DFT results

When VSeF2 (space group Pmmn) is calculated with r²SCAN+U+rVV10, the calculated bandgap energy is 0.87 eV. We ran r²SCAN+rVV10 on Rh2SiSe5 (space group Cm) and found that its calculated bandgap energy is 0.13 eV. We ran r²SCAN+rVV10 on Ag2ScSbO5 (space group P2_1/c) and found that its calculated bandgap energy is 1.25 eV. We ran DFT (r2SCAN) on SrCuMn2O5 (space group Pnma) and found that its calculated bandgap energy is 1.51 eV. We ran hybrid DFT (HSE06) on CaSc2O4 (space group Cmcm) and found that its calculated bandgap energy is 4.49 eV. When Ca2AlVO6 (space group P2_1/c) is calculated with hybrid DFT (HSE06), the calculated bandgap energy is 2.99 eV. When NdMnAsO (space group P4/nmm) is calculated with hybrid DFT (HSE06) (remark: 4f levels left out), the calculated bandgap energy is 1.60 eV. When CsSbTe2 (space group R-3m) is calculated with r²SCAN+rVV10, the calculated bandgap energy is 0.94 eV. We ran hybrid DFT (HSE06) on Ba3Mn4Zn4As4Te5 (space group P4_2/mmc) and found that its calculated bandgap energy is 1.22 eV. When Sc2GeSe5 (space group P21/c) is calculated with r²SCAN+rVV10, the calculated bandgap energy is 1.19 eV. We ran DFT (r2SCAN) on Y4MnN5 (space group P3m1) and found that its calculated bandgap energy is 0.00 eV. When B5AsN4 (space group P2_1) is calculated with r²SCAN+rVV10, the calculated bandgap energy is 0.42 eV.